crystal	system	functional	remark	result
As in place of one Mo atom 2.3 Å below the Mo/Si-terminated tetragonal MoSi2(110) surface	As relaxes off the site	rev-vdW-DF2	this method missed its lab check on pure metals; metastable, as a structure with a displaced host atom lies lower	E_subst for As replacing Mo, with μ(As) = E(AsH3, gas) − (3/2)E(H2, gas) and μ(Mo) = E(solid Mo) per atom 3.05 eV; ΔE_seg (this site minus the equivalent site at 4.6 Å depth) -1.06 eV
Al-terminated θ-CuAl2(001) surface with one Al atom at 2.3 Å depth replaced by N	N shifts off the site during geometry optimization	rev-vdW-DF2	this method missed its lab check on pure metals; metastable, as a structure with a displaced host atom lies lower	E_subst for N replacing Al, with μ(N) = E(NH3, gas) − (3/2)E(H2, gas) and μ(Al) = E(solid Al) per atom 0.85 eV
Y on W's site in amorphous WN	mean over sites	r2SCAN	not checked against measurements; a learned potential made the glass	E_sub (vs. bulk Y and bulk W) -2.23 eV
P in place of one Ir atom 2.2 Å below the stepped Ir(211) surface	-	rev-vdW-DF2	this method missed its lab check on pure metals; metastable, as the impurity lies over 1 eV lower away from the site	E_subst for P replacing Ir, with μ(P) = E(PH3, gas) − (3/2)E(H2, gas) and μ(Ir) = E(solid Ir) per atom 0.37 eV; ΔE_seg (this site minus the equivalent site at 4.6 Å depth) -0.70 eV
Cu(110) with one Cu atom 3.7 Å below the surface replaced by Ga	-	rev-vdW-DF2	this method missed its lab check on pure metals	E_subst for Ga replacing Cu, with μ(Ga) = E(GaH3, gas) − (3/2)E(H2, gas) and μ(Cu) = E(solid Cu) per atom -1.83 eV
substitutional Sb atom in the top layer of Rh(100)	-	BEEF-vdW on rescaled rev-vdW-DF2 geometries	the same calculation in rev-vdW-DF2 missed its lab check on pure metals	E_subst for Sb replacing Rh, with μ(Sb) = E(SbH3, gas) − (3/2)E(H2, gas) and μ(Rh) = E(solid Rh) per atom -3.37 eV; ΔE_seg (this site minus the equivalent site at 3.7 Å depth) -1.61 eV
Sb in place of one Mo atom 4.4 Å below the Mo(110) surface	-	BEEF-vdW on rescaled rev-vdW-DF2 geometries	the same calculation in rev-vdW-DF2 missed its lab check on pure metals	E_subst for Sb replacing Mo, with μ(Sb) = E(SbH3, gas) − (3/2)E(H2, gas) and μ(Mo) = E(solid Mo) per atom -0.58 eV
single B_Ru defect on a site 3.9 Å under the stepped (10-15) surface of Ru	-	BEEF-vdW on rescaled rev-vdW-DF2 geometries	the same calculation in rev-vdW-DF2 missed its lab check on pure metals	E_subst for B replacing Ru, with μ(B) = E(BH3, gas) − (3/2)E(H2, gas) and μ(Ru) = E(solid Ru) per atom 1.05 eV